Simulation summary

At the GGA-PBEsol level, As<sub>3</sub>GaIn<sub>5</sub>N<sub>3</sub> (No. 156) (under an applied pressure of 10 GPa) shows a mean atomic volume of 16 A^3/atom.
At the HISS level, CdCo<sub>6</sub>Si<sub>3</sub>Zn<sub>2</sub> (No. 65) shows a calculated VBM–CBM gap of 0.0 eV.
According to PBEsol+DMFT, Fe<sub>2</sub>InZr (No. 123) has a largest long-lived d-shell local moment in the paramagnetic state of 0.698 μ_B, a maximum equal-time d-shell moment of 1.850 μ_B and a quasiparticle mass enhancement factor m*/m<sub>b</sub> of 1.973.
According to vdW-DF3-opt1, hexagonal ditungsten trinitride has a D(E) averaged from about 0.2 eV below to about 0.2 eV above E<sub>F</sub> of 0.402 states/eV per atom.
According to PBEsol+DMFT, VWZr2C4 (R-3m) has a largest long-lived d-shell local moment in the paramagnetic state of 0.169 μ_B, a maximum equal-time d-shell moment of 1.735 μ_B and a quasiparticle mass enhancement factor m*/m<sub>b</sub> of 1.095.
According to HSE06 hybrid DFT, CGeSi<sub>4</sub>Sn<sub>2</sub> (No. 6) (under an applied pressure of 3 GPa) has a calculated VBM–CBM gap of 0.0 eV.
At the N12 level, MnRhZr<sub>4</sub> (No. 97) shows a D(E) averaged from about 0.2 eV below to about 0.2 eV above E<sub>F</sub> of 1.186 states/eV per atom.
According to HSE06 hybrid DFT, Cu<sub>2</sub>LaMgSb<sub>2</sub> (No. 164) (remark: doubtful: it includes the strain energy of another functional's geometry) has a formation energy of -0.6 eV atom⁻¹.